HSE06 run on monoclinic HfO2, strontium–tantalum complex (Sr_Hf–Ta_Hf), charge -2, spin 1/2, about C1 symmetry, nucleus: Ta with 7 O at 1.94 to 2.29 Å, part of the defect and with the most spin finished: local spin population from Voronoi analysis = 0.669 electrons, site-projected net spin of s character (PAW sphere) = 0.080 electrons, PAW-sphere p spin population of the atom = 0.001 electrons, d-projected spin magnetization within the atom's PAW sphere = 0.660 electrons, f-projected spin magnetization within the atom's PAW sphere = 0.001 electrons
PBEsol on HSE06 geometries run on sinoite (Si2N2O), manganese substitutional on silicon, charge -2, spin 5/2, about C1 symmetry, nucleus: Mn with 1 O at 1.92 Å and 3 N at 1.99 to 2.02 Å, part of the defect and with the most spin finished: local spin population from Voronoi analysis = 4.348 electrons
HSE06 run on diamond cubic Si [Fd-3m], Bi on Si's site, charge 0, spin 1/2, about Td symmetry, nucleus: Bi with 4 Si at 2.63 Å, part of the defect, 2.63 Å from the atom with the most spin (remark: the cell is far too small for this state) finished: local spin population from Voronoi analysis = 0.008 electrons, site-projected net spin of s character (PAW sphere) = 0.027 electrons, PAW-sphere p spin population of the atom = -0.015 electrons, d-projected spin magnetization within the atom's PAW sphere = 0.001 electrons
r2SCAN on HSE06 geometries run on zinc-blende SiGe [F-43m], P on Ge's site next to interstitial O, an ordered alloy, charge 0, spin 1/2, about Cs symmetry, nucleus: Si with 4 Ge at 2.40 to 2.41 Å, 5.98 Å from the atom with the most spin, mean of 2 alike (remark: this charge is never the stable one; probably depends on the cell's size; sensitive to the k-mesh) finished: local spin population from Voronoi analysis = 0.019 electrons
PBEsol on HSE06 geometries run on HfSiO4 [I4_1/amd], aluminum–yttrium complex (Al_Si–Y_Hf), charge -1, spin 1/2, about Cs symmetry, nucleus: Y with 8 O at 2.17 to 2.40 Å, part of the defect, 2.28 Å from the atom with the most spin finished: local spin population from Voronoi analysis = -0.004 electrons
DD-PBE0 on HSE06 geometries run on diamond-cubic Ge, carbon–nitrogen complex (C_Ge–N_Ge), at the measured lattice, charge -2, spin 1/2, about C1 symmetry, nucleus: Ge with 4 Ge at 2.46 to 2.52 Å, 5.59 Å from the atom with the most spin (remark: probably depends on the cell's size) finished: local spin population from Voronoi analysis = 0.025 electrons
HSE06 run on hexagonal La2O3 [P-3m1], Zn on La's site, charge +2, spin 3/2, about C3v symmetry, nucleus: La with 7 O at 2.32 to 2.78 Å, 5.33 Å from the atom with the most spin, mean of 3 alike (remark: a lower, rearranged state exists; the ground state is unsure) finished: local spin population from Voronoi analysis = 0.001 electrons
HSE06 run on monoclinic ZrO2, niobium–strontium complex (Nb_Zr–Sr_Zr), charge -2, spin 1/2, about C1 symmetry, nucleus: Zr with 7 O at 1.99 to 2.31 Å, 3.92 Å from the atom with the most spin finished: local spin population from Voronoi analysis = 0.018 electrons, site-projected net spin of s character (PAW sphere) = 0.001 electrons, d-projected spin magnetization within the atom's PAW sphere = 0.014 electrons